Calculated properties

DFT (r2SCAN) predicts that Ca2Sc3GaTe8 (space group Pm) has a mean distance from the Sc site to its 4 nearest neighbours of 2.869 Å.
DFT (r2SCAN) predicts that ScAlN2 (space group C2/m) has a mean distance from the Sc site to its 4 nearest neighbours of 2.127 Å.
DFT (r2SCAN) predicts that ZnSc2SeS3 (space group Cm) has a mean distance from the Sc site to its 4 nearest neighbours of 2.482 Å.
DFT (r2SCAN) predicts that YSc2AlN4 (space group Pm) has a mean distance from the Sc site to its 4 nearest neighbours of 2.131 Å.
DFT (r2SCAN) gives ScAlB2N4 (space group Pm) a mean distance from the Sc site to its 4 nearest neighbours of 2.045 Å.
DFT (r2SCAN) gives Li2Sc2STe3 (space group C2) a mean distance from the Sc site to its 4 nearest neighbours of 2.705 Å.
DFT (r2SCAN) predicts that Ga2ScAsS3 (space group Cm) has a mean distance from the Sc site to its 4 nearest neighbours of 2.498 Å.
DFT (r2SCAN) gives InScY4Sb6 (space group Cm) a mean distance from the Sc site to its 4 nearest neighbours of 2.902 Å.
hybrid DFT (HSE06) gives ScAlPAs (space group Cc) a mean distance from the Sc site to its 4 nearest neighbours of 2.606 Å.